Simulation summary

## amorphous InGaZnO₄ generated with a cooling rate of 3 K/ps, Zn atom (neighbours O at 1.92, 1.97, 1.97 and 2.12 Å; nearest metal Ga at 2.84 Å; 5.42 Å from the defect) at an O vacancy holding two H (charge +1; as H2; the missing O was bonded to 1 In, 1 Ga and 1 Zn; nearest metals In at 2.1 Å, Zn at 2.4 Å, Zn at 2.9 Å, Ga at 3.0 Å and Ga at 3.2 Å)
LAK on r2SCAN geometries results
remark: a learned potential made the glass; it may ionize in a larger cell; this form is never the stable one in HSE06
l = 0 component of the spin population in the atom's PAW augmentation sphere: 0.002 electrons
p-electron spin moment of the atom within its PAW sphere: 0.001 electrons
net spin of d character in the atom's projector augmented-wave sphere: 0.001 electrons